An In atom (with a share of the trapped electrons; neighbours O at 2.11, 2.23, 2.25 and 2.27 Å; nearest metal In at 2.83 Å; 3.62 Å from the defect) at interstitial H (charge -1; as a hydroxyl; nearest metals Ga at 2.4 Å, In at 2.8 Å, In at 3.0 Å, In at 3.1 Å and In at 3.1 Å) in a-InGaZnO (In:Ga:Zn = 10:1:1) was studied in r²SCAN (remark: a learned potential made the glass; metals trap two of the electrons, and in HSE06 such forms are almost never as stable as charge +1; includes a lasting rearrangement of the glass), where its gain of s electrons in the atom's sphere (relative to the same atom without the defect) equals 0.11.
Within r²SCAN, an In atom (with a share of the trapped electrons; neighbours O at 2.10, 2.14 and 2.14 Å; nearest metal Zn at 2.54 Å; 4.03 Å from the defect) at interstitial H (charge -1; as a hydroxyl; nearest metals Zn at 2.4 Å, In at 2.5 Å, Zn at 2.7 Å, Zn at 2.7 Å and In at 2.9 Å) in a-InGaZnO (In:Ga:Zn = 2:1:2) (remark: a learned potential made the glass; metals trap two of the electrons, and in HSE06 such forms are almost never as stable as charge +1; includes a lasting rearrangement of the glass) is found to have a gain of s electrons in the atom's sphere (relative to the same atom without the defect) of 0.13.
An In atom (with a share of the trapped electrons; neighbours O at 2.09, 2.20 and 2.27 Å; nearest metal In at 3.09 Å; 1.62 Å from the defect) at an O vacancy (charge 0; the missing O was bonded to 4 In; nearest metals In at 1.6 Å, In at 2.1 Å, In at 2.1 Å and In at 2.7 Å) in In₂O₃ in the amorphous phase was studied in r²SCAN (remark: a learned potential made the glass; it may ionize in a larger cell), where its gain of s electrons in the atom's sphere (relative to the same atom without the defect) equals 0.14.
An In atom (with a share of the trapped electrons; neighbours O at 2.04, 2.18, 2.23, 2.34 and 2.59 Å; nearest metal Zn at 2.65 Å; 2.31 Å from the defect) at an O vacancy (charge 0; the missing O was bonded to 1 In, 1 Ga and 2 Zn; nearest metals Zn at 1.4 Å, Zn at 1.7 Å, In at 2.3 Å, Ga at 2.7 Å and Ga at 3.1 Å) in InGaZnO₄ (amorphous, quench rate = 3 K/ps) was studied in r²SCAN (remark: a learned potential made the glass; includes a lasting rearrangement of the glass), where its gain of s electrons in the atom's sphere (relative to the same atom without the defect) equals 0.09.